Calculated properties

tetragonal (P42/nmc) HfO2 co-doped with Gd on 6.25% and Si on 3.12% of the cation sites, with compensating vacancies on 1.56% of the O sites, stress-free, Hf29Gd2SiO63 SQS supercell, one configuration; r²SCAN+rVV10 (remark: the tetragonal cell is distorted, and is tetragonal only on average; the atoms moved further after the cell was relaxed, which leaves some stress); density 10.217 g/cm³
wurtzite GaN with Yb on 8.33% of the cation sites, stress-free, one quasi-random Ga44Yb4N48 cell; r²SCAN+rVV10; density 6.544 g/cm³; effective polar phonon frequency (perpendicular to c) 542 cm-1; effective polar phonon frequency (along c) 505 cm-1